Computed values

Formula & Symmetry & Case & Method & Energy relative to the unstrained cell [meV/atom] & Uniaxial stress, positive in tension [GPa] \\
\hline
La2Pd3CuGa4 & P-4m2 & -2.4% uniaxial strain along [100], other dimensions held & PET-OMAD-S (machine-learned potential) & 3.828 & -2.765 \\